Simulation summary

Rb2SrTe4U (P2/m) was studied in r²SCAN+rVV10, where its on-site magnetic moment m_U equals 2.17 Bohr magnetons.

Within r2SCAN, BaCo4Ge6 (I-42m) is found to have an on-site magnetic moment m_Co of 0.17 Bohr magnetons.